First-principles data

According to r2SCAN+D3(BJ), GaIBr (C2/m) has a volume of 38 Å³/atom.

According to SevenNet-0 (machine-learned potential), InYO2 (P63/mmc) (remark: doubtful: it relaxed to a cell whose proportions differ from the given one's by over 8%) has a formation energy of -1.6 eV/atom.

According to PET-OMAD-S (machine-learned potential), Cd₂SnSe₂S₂ (Fmm2) has a volume of 27 Å³/atom.

At the HSE06 level, Ni₃Pd (Fmmm) shows a computed band gap of 0.0 eV.

At the PET-MAD-S 1.6 (machine-learned potential) level, Mg₄ZnSe₅ (R3m) shows a volume of 26 Å³/atom.

According to optB86b-vdW, Zr₂Zn (I4/mmm) (remark: doubtful: it includes the strain energy of another functional's geometry) has a formation energy of -0.2 eV/atom.

According to r2SCAN, CaIrP (P6̄m2) has a formation energy of -1.0 eV/atom.

According to PBEsol, TaWVC₃ (R3) has an elastic constant C33 of 810.4 GPa, an elastic constant C44 of 148.5 GPa, a Drude plasma energy (mean over directions) of 4.622 eV, a Drude plasma energy (in the basal plane) of 4.750 eV, a Drude plasma energy (along c) of 4.352 eV and a resistivity times mean free path, ρλ (mean over directions) of 7.987 10⁻¹⁶ Ω m².

At the PBEsol level, PdAg (Pm-3m) (remark: doubtful: the average over energy may be far from the value at the Fermi level itself, and can even change the other way) shows a density of states within about 0.2 eV of the Fermi level of 0.763 states/eV per atom.

At the vdW-DF-C09 level, HgSb₂S₄ (C2/m) shows a volume of 24 Å³/atom.

At the DD-r2SCANH level, Hf₃TiRh₄As₄ (P4̄3m) shows a computed band gap of 1.4 eV.

According to SevenNet-l3i5 (machine-learned potential), BeHg6Se5Te2 (R3m) has a lowest optical phonon at the zone centre (negative if imaginary) of 12.97 cm⁻¹.

At the PET-MAD-S 1.6 (machine-learned potential) level, Sc₂AgZn (P4/mmm) shows a formation energy of -0.3 eV/atom.

At the PBEsol level, Y₂VSbO₈ (I4̄m2) shows a computed smallest direct gap of 3.188 eV.

In the lab, AlCl3 (C2/m) at ambient pressure shows a density of 2.44 g/cm³ (288 to 298 K). At the HSE06+D3 level, AlCl₃ (aluminum trichloride) (R3̄) (1.5 GPa) shows a lattice constant a of 5.872 Å, a lattice constant c of 17.12 Å, a density of 2.598 g/cm³, a mean distance to the nearest neighbour of 2.306 Å, a shortest distance from Cl to its first shell of neighbours of 2.306 Å and a longest distance from Cl to its first shell of neighbours of 2.307 Å.

According to r2SCAN, AgNi2VS4 (P-42m) (-1.2% uniaxial strain along [110]) has a lowest optical phonon at the zone centre (negative if imaginary) of 57.10 cm⁻¹.